Crystal, Case, Functional, Remark, Result
In-Ga-O in the amorphous phase (In:Ga at. ratio 1:2), "O atom (bonded to 2 In and 1 Ga at 1.82 to 2.12 Å), quenched, defect-free, sample ID 4", r2SCAN, such values missed their lab check; a learned potential made the glass, quadrupole coupling C_Q of ¹⁷O 4.99 MHz; field-gradient asymmetry η 0.09
amorphous In-Ga-Zn-O (In:Ga:Zn = 2:1:1), "O atom (bonded to 2 In and 1 Zn; 3.59 Å from the defect) at an O vacancy holding one H (charge -1; as H on metal; the missing O was bonded to 1 In, 1 Ga and 1 Zn; nearest metals Ga at 1.5 Å, In at 1.8 Å, Zn at 2.1 Å, In at 3.6 Å and In at 3.6 Å)", HSE06 on r2SCAN geometries, "such values missed their lab check; a learned potential made the glass; it may ionize in a larger cell; metals trap two of the electrons, and in HSE06 such forms are almost never as stable as charge +1", quadrupole coupling C_Q of ¹⁷O 5.16 MHz
In-Ga-O in the amorphous phase (In:Ga at. ratio 1:5), "O atom (bonded to 3 Ga; 2.61 Å from the defect) at interstitial H (charge +1; as a hydroxyl; nearest metals Ga at 2.3 Å, In at 2.6 Å, Ga at 2.7 Å, In at 2.9 Å and In at 2.9 Å)", HSE06 on r2SCAN geometries, such values missed their lab check; a learned potential made the glass, quadrupole coupling C_Q of ¹⁷O 6.88 MHz
Ga-Zn-O in the amorphous phase (Ga:Zn at. ratio 2:1), "O atom (bonded to 2 Ga and 1 Zn at 1.82 to 2.09 Å), quenched, defect-free, sample ID 3", r2SCAN, such values missed their lab check; a learned potential made the glass, quadrupole coupling C_Q of ¹⁷O 5.14 MHz; field-gradient asymmetry η 0.59
In-Zn-O in the amorphous phase (In:Zn at. ratio 5:1), "O atom (bonded to 3 In and 1 Zn; 3.44 Å from the defect) at interstitial H (charge +1; as a hydroxyl; nearest metals In at 2.6 Å, In at 2.7 Å, In at 2.8 Å, In at 2.9 Å and In at 3.0 Å)", r2SCAN, such values missed their lab check; a learned potential made the glass, quadrupole coupling C_Q of ¹⁷O 2.95 MHz; field-gradient asymmetry η 0.61
amorphous Ga-Zn oxide (Ga:Zn = 1:5), "O atom (neighbours Zn at 1.79 Å (which has 3 O), Zn at 1.91 Å (4 O), Zn at 1.91 Å (4 O); 3.02 Å from the defect) at an O vacancy (charge 0; the missing O was bonded to 1 Ga and 2 Zn; nearest metals Ga at 1.5 Å, Zn at 1.5 Å, Zn at 2.2 Å, Zn at 3.2 Å and Zn at 3.6 Å)", HSE06 on r2SCAN geometries, such values missed their lab check; a learned potential made the glass, quadrupole coupling C_Q of ¹⁷O 3.76 MHz; field-gradient asymmetry η 0.79
In-Ga-O in the amorphous phase (In:Ga at. ratio 2:1), "O atom (bonded to 2 In and 2 Ga; 2.40 Å from the defect) at an O vacancy holding one H (charge -1; as H on metal; the missing O was bonded to 1 In and 2 Ga; nearest metals Ga at 1.8 Å, Ga at 2.0 Å, In at 2.4 Å, Ga at 2.8 Å and In at 3.1 Å)", r2SCAN, "such values missed their lab check; a learned potential made the glass; it may ionize in a larger cell; metals trap two of the electrons, and in HSE06 such forms are almost never as stable as charge +1", quadrupole coupling C_Q of ¹⁷O 1.63 MHz; field-gradient asymmetry η 0.62
amorphous Ga-Zn oxide (Ga:Zn = 5:1), "O atom (bonded to 3 Ga; 3.00 Å from the defect) at interstitial H (charge -1; as a hydroxyl; nearest metals Ga at 2.5 Å, Zn at 2.6 Å, Ga at 2.7 Å, Zn at 2.8 Å and Ga at 3.0 Å)", HSE06 on r2SCAN geometries, such values missed their lab check; a learned potential made the glass; metals trap two of the electrons, quadrupole coupling C_Q of ¹⁷O 5.56 MHz
In-Ga-O in the amorphous phase (In:Ga at. ratio 3:1), "O atom (bonded to 2 In and 1 Ga at 1.89 to 2.19 Å), quenched, defect-free, sample ID 8", r2SCAN, such values missed their lab check; a learned potential made the glass, quadrupole coupling C_Q of ¹⁷O 3.29 MHz; field-gradient asymmetry η 0.72
In-Zn-O in the amorphous phase (In:Zn at. ratio 1:5), "O atom (bonded to 1 In and 3 Zn; 3.96 Å from the defect) at interstitial H (charge +1; as a hydroxyl; nearest metals Zn at 2.4 Å, Zn at 2.4 Å, Zn at 2.6 Å, Zn at 2.6 Å and In at 2.7 Å)", LAK on r2SCAN geometries, "such values missed their lab check; a learned potential made the glass; the sign means little, as η is near 1", quadrupole coupling C_Q of ¹⁷O -2.00 MHz
amorphous In-Ga-Zn-O (In:Ga:Zn = 1:1:2), "O atom (bonded to 1 In, 1 Ga and 1 Zn; 3.00 Å from the defect) at an O vacancy (charge +2; the missing O was bonded to 1 In, 1 Ga and 1 Zn; nearest metals In at 2.2 Å, Ga at 2.3 Å, Zn at 2.4 Å, Zn at 3.2 Å and Zn at 3.3 Å)", LAK on r2SCAN geometries, such values missed their lab check; a learned potential made the glass, quadrupole coupling C_Q of ¹⁷O 5.41 MHz
amorphous In-Ga-Zn-O (In:Ga:Zn = 2:1:2), "O atom (bonded to 1 In, 1 Ga and 2 Zn; to 1 Ga and 2 Zn without the defect; 3.77 Å from the defect) at an O vacancy holding two H (charge +2; as one H on metal and a hydroxyl; the missing O was bonded to 1 In, 1 Ga and 1 Zn; nearest metals Ga at 1.7 Å, In at 2.3 Å, Zn at 2.4 Å, In at 3.3 Å and Zn at 3.4 Å)", HSE06 on r2SCAN geometries, such values missed their lab check; a learned potential made the glass, quadrupole coupling C_Q of ¹⁷O 1.63 MHz